DFT results

Q: What does r²SCAN give for tetragonal Ag2RhF6 (P42/mnm, #136)?
A: The spin-wave exchange stiffness D is 390 meV Å² and the exchange stiffness coefficient is 1.2 pJ/m.